DFT results

Crystal & Space group & Method & Remark & Energy of mixing ΔE$_{mix}$ (reference states: RbCdBiBr$_6$ and RbCdBiCl$_6$, both in space group P312) [meV atom⁻¹] \\
\hline
RbCdBiBr$_5$Cl & P1 & LAK & doubtful: it includes the strain energy of another functional's geometry & -0.946 \\
RbCdBiBrCl5 & P1 & GGA-PBEsol & - & -0.169 \\